First-principles data

Formula  Symmetry  System  Functional  Remark  CBM depth below vacuum [eV]
AcTlSe₂  R-3m, #166  (11-20) face, film thickness 11.3 Å  DFT (PBEsol)  -  2.77
Sr₂AlGeP  P2₁/m, #11  (010) face, film thickness 12.7 Å  DFT (PBEsol)  -  2.99
3R-WS₂  R3m, #160  nanosheet, 3 layers thick  HSE06+D3(BJ)  doubtful  3.88
Mg₂GeSiO₆  P2₁/c, #14  (010) face, film thickness 5.0 Å  MS0  -  2.96
SrAg₂GeS₄  I222, #23  (001) face, film thickness 11.4 Å  DFT (r2SCAN)  -  3.69
In2GaAlS6  C2/c  (010) surface, 7.8 Å film  DFT (r2SCAN)  -  4.86
CdIn₄As₄Se  R3m, #160  (11-20) face, film thickness 8.6 Å  hybrid DFT (HSE06)  -  3.94
BaMgF₄  -  thin (010)-oriented layer, thickness ~7 Å, H replacing the outermost F atoms  HISS  -  1.65